Compound  Symmetry  System  Functional  Remark  Result  lab value
LiYbRhSb  F-43m  -  r²SCAN+rVV10  4f moments left out  magnetic moment per atom 0.00 Bohr magnetons per atom  -
Y₄Ba₃O₉  R3  biaxially strained by +2.4% in the (0001) plane  PET-MAD-S 1.6 (machine-learned potential)  doubtful  strain energy per atom 13.90 meV atom⁻¹; average in-plane stress (σxx + σyy)/2 (tensile > 0) 5.238 GPa  -
IrNa₂Br₆  Fm-3m  -  PBEsol  -  density of states N(E) averaged over approximately EF ± 0.2 eV 0.741 states/eV per atom  -
GeH₄  C2/c  -  RPA@r²SCAN  -  ΔE relative to P212121 209.3 meV atom⁻¹  -
tetrataenite (FeNi)  -  +6.75% shear deformation between [001] and [110]  r²SCAN+SOC  -  magnetic moment per atom 1.73 Bohr magnetons per atom  unstrained Fe0.5Ni0.5 (alloy, Fm-3m): saturation moment per atom 1.56 μB (single crystal, 300 K, disordered, volume magnetization)
ilmenite-type NbLiO₃  R-3  +5.4% shear deformation between [1-100] and [0001]  HSE06+BSE  -  exciton binding energy (lowest direct state) 0.976 eV; optical gap (lowest bright exciton) 4.615 eV; refractive index at 589 nm including excitonic effects 2.200  unstrained NbLiO3 (R3c): refractive index 2.2 (average index)
PbSi₆C₃  R3m  -  rev-vdW-DF2  -  E_f 0.20 eV atom⁻¹  -
SnGe₂C₄Si  I-4  -  PBEsol  -  atomic volume 12.4 A^3/atom  -